DFT results

- Ni-Zn-Sn compound Ni₅Zn₂Sn (I4/mmm): r²SCAN net magnetization 0.00 μ_B/atom
- orthorhombic molybdenum(VI) fluoride, (120) face: r²SCAN+rVV10 surface energy σ 0.14 J/m²
- Cu₂VO₃(AsO₄) (Cm): Meep, on r²SCAN+U with the gap of HSE06 wire-grid polarisation extinction ratio for 365 nm light 0.0 dB, transmission of the wire grid at 365 nm 96 %
- Cd4OS3 (P-43m): PBEsol, with HSE06's band energies percentage of n-type resistivity due to acoustic-phonon scattering, rounded to the nearest 5% 5 %, electron transport relaxation time τe 64 fs, mobility of electrons along the most favourable axis, calculated with full matrix elements 660 cm² V⁻¹ s⁻¹, thermopower magnitude at an electron density of 10¹⁸ cm⁻³ from the same model 220 μV/K, HSE06 electron DOS effective mass 0.16 m_e, percentage of hole resistivity due to acoustic phonon scattering (rounded to the nearest 5%) 15 %
- Mg2Cd3TeS4 (I-4m2): r²SCAN's bands fitted to HSE06's (with spin-orbit coupling) HSE06+SOC band gap of the bands used 1.63 eV
- barium titanium niobium oxide Ba₃TiNb₄O₁₅ (Pc), wavelength: 1064: crystal optics for second-harmonic generation (r²SCAN's bands, shifted to HSE06's gap) walk-off angle ρ for the best phase-matched direction at 1064 nm 2.2 °, double refraction for 1064 nm light 0.087, min. phase-matched λ2ω 445 nm
- Y2CSe (R-3m): r²SCAN average volume per atom 20.2 Å3/atom
- Pd-Ag-Bi compound Pd₃AgBi (P2₁/m), gap: HSE06, wavelength: 193, period: 100, width: 30, height: 150: r²SCAN+rVV10, with independent particles film n at 193 nm 1.45, film k at 193 nm 1.57
- bunsenite (nickel monoxide): a learned potential, quasi-harmonic to first order, on a structure that the potential relaxed and DFT didn't thermal expansion coefficient along the c axis at 300 K from a machine-learned potential 9.4 ppm/°C; vs measured: linear thermal expansion coefficient 14 10⁻⁶/K
- lanthanum copper oxysulfide (P4/nmm), (102) face: r²SCAN ionisation energy 3.61 eV
- Fe5(PO4)4 (P-1): r²SCAN bulk elastic modulus 92 GPa
- K₂ZnSi₂O₆ (C222₁): DD-r²SCANH with spin-orbit coupling computed Eg 8.32 eV